With HSE06, we obtain for Mg₂GaSbN₄ [No. 31] a calculated direct band gap of 2.70 eV, a mass per unit volume of 4.81 g/cm^3 and an energy relative to the most stable decomposition products of 30 meV/atom.